Simulation summary

Task: estimate the r2SCAN+rVV10 result for the reaction BH2* → BH* + H* (decomposition of an adsorbed fragment; the group's H moves to a surface Ge atom that is three or more bonds from its site, and its B atom bonds to a surface Ge atom that is two bonds from its site) at the two atoms of one dimer (Ge-BH2 and Ge-H) on otherwise clean germanium (001)-(2×1) surface (2.56 nm² simulation cell) (remark: this method missed its lab check on barriers; a state with two lone dangling bonds may have a lower, spin-polarized form; the surface rearranged as it relaxed).
Answer: barrier height 2.00 eV and reverse barrier 1.53 eV

Task: estimate the r2SCAN+rVV10 result for the reaction Ga(NMe2)3* → Ga vacancy + Ga(NMe2)3(g) at a top Ga atom (originally bonded to 3 F and 2 O) on fluorinated β-Ga2O3(010) with 11.6 F/nm² (in-plane supercell area: 1.37 nm2) (remark: not checked against measurements; a state may be metastable; the surface is metastable, as it has a lower form).
Answer: energy change on desorption of the etch product 5.50 eV

Q: What does PBE0-D3(BJ)/SMD//B3LYP-D4 give for Ga-O bond breaking by H3PO4(aq) in Ga2O3 modeled as a GaF2(H2O)-OGa(OH)2(H2O) cluster (3 additional explicit water molecules, 1 M etchant, pathway in which the metal first binds the incoming group) (remark: this method missed its lab check; the change with temperature is unreliable; the metal has fewer neighbors than in many solids, so may react far more easily than its film; the metal may hold too few waters; ωB97M-V's barriers on metals are below measured ones; forms with a further bridge, which can be much lower, were left out)?
A: The decadic logarithm of the Eyring–Polanyi rate per bond in s⁻¹ at 80 °C with etchant at 1 mol dm⁻³ is 7.3 and the decadic logarithm of the Eyring–Polanyi rate per bond in s⁻¹ at 160 °C with etchant at 1 mol dm⁻³ is 8.2.

Q: What does r2SCAN with HSE06 band edges give for Cu on Y's site in cubic Y2O3 [Ia-3] (on the 8a site with 6 O neighbours at a mean 2.28 Å, in the growth that favours it most, with chemical potentials relative to the elements of -0.48 eV for Cu and -8.04 eV for Y) (remark: not checked against measurements)?
A: The midgap formation energy is 1.51 eV.

Q: What does CCSD(T)//ωB97X-D3(BJ) give for the gas-phase dissociative ionization e⁻ + Me2C=CH2 → CH3C(CH)CH3 + H⁺ + 2 e⁻ (parent molecule: isobutene)?
A: The 0 K thermochemical threshold energy is 18.38 eV.

Q: What does r2SCAN+rVV10 give for polar orthorhombic (Pca21) ZrO2 with Y on 6.25% of the cation sites and compensating vacancies on 1.56% of the O sites ((001) layer biaxially strained by -1%, one Zr30Y2O63 quasirandom cell, no configurational averaging) (remark: not checked against measurements)?
A: The unit-cell edge length a is 5.228 Å, the b is 5.026 Å and the c lattice parameter is 5.146 Å.

Task: estimate the optB88-vdW//rev-vdW-DF2 result for the reaction Al(C2H5)(Cp)* → Al(Cp)* + C2H5* on Al/Sc-terminated Al3Sc(111) (remark: this method puts whole depositions too far uphill).
Answer: reaction energy at infinite separation of the adsorbed species 0.02 eV

Task: estimate the PBEsol ΔSCF on r2SCAN+rVV10 geometries result for a surface Si atom (bonded to 2 O and C, and to F of the adsorbate; 0.4 Å below the adsorbate-free surface's top heavy atom) beside reacted XeF2 (split into Xe (with no bond to the surface), CH3F (with CH3 from the slab, with no bond to the surface) and F (on Si)) on non-crystalline SiO2 carrying 4.1 Si-CH3 terminations per nm² of surface (adsorption density 0.69 nm⁻²) (remark: its lab check passed, but had no case like this; one small patch, and a learned potential made the glass; other products may be lower).
Answer: Si 2p3/2 XPS binding energy referred to the vacuum level of the surface before adsorption and calibrated to a single measured peak 107.62 eV and silicon 2p3/2 core-electron binding energy shift (ΔCEBE) from the same level in the substrate -0.21 eV

Q: What does r²SCAN give for an O atom (bonded to 3 Ga; 3.39 Å from the defect) at interstitial H (charge -1; as H on metal; nearest metals In at 1.9 Å, In at 1.9 Å, Ga at 2.7 Å, Ga at 2.8 Å and Ga at 3.3 Å) in indium gallium oxide (amorphous, 1 In per 2 Ga) (remark: not checked against measurements; a learned potential made the glass; usually not the lowest form at this charge; without the cell's charged background, about 0.2 eV higher per unit of positive charge; with the core hole its sign may differ)?
A: The initial-state O 1s core-level binding energy shift relative to the O average in the defect-free film is -0.07 eV and the initial-state O 1s core-level binding energy shift relative to the same atom in the defect-free structure is 0.18 eV.

Task: estimate the LAK on r2SCAN geometries result for a Ga atom (bonded to 4 O; to 5 O without the defect; 2.19 Å from the defect) at an O vacancy holding two H (charge +2; as one H on metal and a hydroxyl; the missing O was bonded to 1 In, 2 Ga and 1 Zn; nearest metals Ga at 1.7 Å, Ga at 2.2 Å, In at 2.4 Å, Zn at 2.5 Å and Zn at 3.6 Å) in amorphous InGaZnO_x (In/Ga/Zn molar ratio 1/2/1) (remark: such values missed their lab check; a learned potential made the glass; the sign means little, as η is near 1).
Answer: ⁷¹Ga C_Q 18.6 MHz

Task: estimate the r²SCAN result for an O atom (bonded to 1 In, 1 Ga and 1 Zn at 1.87 to 2.14 Å) in a-InGaZnO4 at a low density of 4.75 g/cm³ (no defects, quench #3) (remark: such values missed their lab check; a learned potential made the glass).
Answer: NQCC C_Q for ¹⁷O 4.91 MHz and electric field gradient asymmetry parameter 0.53

Q: What does CCSD(T)//PBE0-D3(BJ) give for the gas-phase reaction SiH3(NMe2) → SiH(NMe2) + H2?
A: The enthalpy change of the reaction at 298 K is 145.1 kJ mol⁻¹.

Task: estimate the optB88-vdW//rev-vdW-DF2 result for Mo3B2 [P4/mbm] (remark: not checked against measurements).
Answer: Gibbs formation energy at 200 °C, harmonic phonons -0.360 eV atom⁻¹, Gibbs formation energy at 300 °C, harmonic phonons -0.362 eV atom⁻¹ and Gibbs formation energy at 400 °C, harmonic phonons -0.364 eV atom⁻¹

Task: estimate the optB88-vdW//r2SCAN+rVV10 result for tricarbonyl(trimethylenemethane)ruthenium adsorbed on a-MoO3 with 4.1 OH/nm² (Mo native oxide model) (1.46 nm² periodic slab model) (remark: not checked against measurements; one patch of a glass that a learned potential made).
Answer: molecular ΔE_ads (negative for binding) -0.91 eV

Task: estimate the B3LYP-D4/C-PCM result for the aqueous cleavage of the Ge-O bond of Ge(OH)3-OSiH3 (a cluster model of SiGe's oxide) by H2O2 (keeping its O-O bond) (associative attack at 1 molar etchant, with 3 more water molecules included explicitly) (remark: this method missed its lab check).
Answer: free-energy increase ΔG at 25 °C between the two states identified by ωB97M-V as setting the barrier 64.1 kJ mol⁻¹

Task: estimate the r2SCAN+rVV10//rev-vdW-DF2 result for the reaction AlH3(N(CH3)3)* → AlH2(N(CH3)3)* + H* on Al-terminated θ-CuAl2(001) precovered with 1.1 acac per nm² (1.83 nm² cell, acac: acetylacetonate) (remark: the same calculation in rev-vdW-DF2 missed its lab check on clean surfaces' barriers; the clean surface's cell may differ in width).
Answer: change in apparent activation energy relative to the clean surface, both measured from the gas phase 0.02 eV